First-principles data

TeMoO6, sheet by GGA-PBEsol => mean distance to the closest neighbouring atom 1.823 Å, thickness excluding van der Waals radii 6.384 Å, lattice parameter a 3.748 Å, unit-cell parameter b 3.803 Å, Te-site bond length averaged over the 5 nearest neighbours 1.936 Å
TaSe2, sheet by GGA-PBEsol => mean distance to the closest neighbouring atom 2.585 Å, thickness excluding van der Waals radii 3.337 Å, lattice parameter a 3.419 Å, Ta-site bond length averaged over the 6 nearest neighbours 2.585 Å
orthorhombic gallium niobate (space group Pmc2<sub>1</sub>, no. 26), [100]–[010] shear strain: +0.75% by GGA-PBEsol => mean distance to the closest neighbouring atom 1.832 Å, distance from oxygen to the closest atom in its first coordination shell 1.764 Å, maximum first-shell bond length around oxygen 2.046 Å
trigonal Mg<sub>4</sub>SeTe<sub>3</sub> (space group P3m1, no. 156), under biaxial strain of -1.5% in the (0001) plane, other dimensions fixed by LDA => mean distance to the closest neighbouring atom 2.651 Å, distance from selenium to the closest atom in its first coordination shell 2.526 Å, maximum first-shell bond length around selenium 2.600 Å
trigonal Zr<sub>3</sub>MoSe<sub>4</sub>Te<sub>4</sub> (space group P3m1, no. 156), constrained to the W<sub>3</sub>MoSe<sub>4</sub>Te<sub>4</sub> lattice by rev-vdW-DF2 => mean distance to the closest neighbouring atom 2.722 Å, Zr-site bond length averaged over the 6 nearest neighbours 2.781 Å
L12 PtNi<sub>3</sub>, constrained to the PtCu<sub>3</sub> lattice by GGA-PBE => mean distance to the closest neighbouring atom 2.638 Å, Ni-site bond length averaged over the 12 nearest neighbours 2.638 Å
W2MoReS8 (space group Pmm2), +1.5% biaxial strain in the (010) plane, other dimensions held by PBE+D3(BJ) => mean distance to the closest neighbouring atom 2.403 Å, distance from sulfur to the closest atom in its first coordination shell 2.379 Å, maximum first-shell bond length around sulfur 2.444 Å
trigonal La<sub>5</sub>YO<sub>9</sub> (space group P3m1, no. 156), under biaxial strain of +2.4% in the (0001) plane, other dimensions fixed by GGA-PBE => mean distance to the closest neighbouring atom 2.440 Å, distance from lanthanum to the closest atom in its first coordination shell 2.384 Å, maximum first-shell bond length around lanthanum 2.743 Å
tetragonal Mg<sub>2</sub>SSe (space group P-4m2, no. 115), +1.6% uniaxial deformation along [001], cell otherwise fixed by GGA-PBEsol => mean distance to the closest neighbouring atom 2.500 Å, distance from selenium to the closest atom in its first coordination shell 2.566 Å, maximum first-shell bond length around selenium 2.566 Å
bismuth sulfide, two-dimensional crystal by GGA-PBE => mean distance to the closest neighbouring atom 2.797 Å, thickness excluding van der Waals radii 6.639 Å, lattice parameter a 4.050 Å, mean first-shell distance at the S site 2.873 Å
orthorhombic GeSiO<sub>4</sub> (space group Cmmm, no. 65), +2.4% uniaxial deformation along [001], cell otherwise fixed by GGA-PBEsol => mean distance to the closest neighbouring atom 1.823 Å, distance from germanium to the closest atom in its first coordination shell 1.883 Å, maximum first-shell bond length around germanium 1.925 Å
tetragonal BaCaHf<sub>2</sub>O<sub>6</sub> (space group P4/mmm, no. 123), constrained to the SrCaHf<sub>2</sub>O<sub>6</sub> lattice by GGA-PBEsol => mean distance to the closest neighbouring atom 2.206 Å, Ba-site bond length averaged over the 12 nearest neighbours 2.903 Å